Calculated properties

| formula | space group | theory | result |
|---|---|---|---|
| rhombohedral Pb3SnS3Se | #160 | PET-OMAD-S (machine-learned potential) | modulus of rigidity (Hill average) 24.34 GPa; aggregate Young's modulus Y (VRH) 63.27 GPa; elastic stiffness c11 84.66 GPa; elastic stiffness c12 28.40 GPa; elastic stiffness c13 45.12 GPa; elastic stiffness c33 67.86 GPa |
| Cu5In2 | Cccm | PET-OMat-S (machine-learned potential) | modulus of rigidity (Hill average) 27.81 GPa; aggregate Young's modulus Y (VRH) 75.97 GPa; Poisson's ratio (Voigt–Reuss–Hill average) 0.366; aggregate compressional wave velocity V_P 3.883 km/s; polycrystalline transverse sound velocity 1.788 km/s; Debye temperature from elastic constants 243.6 K |
| LaCo6As2 | P4/mmm | PET-OMat-S (machine-learned potential) | modulus of rigidity (Hill average) 47.45 GPa; aggregate Young's modulus Y (VRH) 125.4 GPa; elastic stiffness c11 209.7 GPa; elastic stiffness c12 39.13 GPa; elastic stiffness c13 106.3 GPa; elastic stiffness c33 133.9 GPa |
| Sc6AsP4Bi | C2/m | MACE-MPA-0 (machine-learned potential) | modulus of rigidity (Hill average) 54.10 GPa; aggregate Young's modulus Y (VRH) 134.4 GPa; Poisson's ratio (Voigt–Reuss–Hill average) 0.242; aggregate compressional wave velocity V_P 5.885 km/s; polycrystalline transverse sound velocity 3.433 km/s; Debye temperature from elastic constants 414.7 K |